crystal & space group & theory & formation energy [eV per atom] \\
\hline
ZnGeO3 & Amm2 & MACE-MPA-0+D3(BJ) (machine-learned potential) & -1.7 \\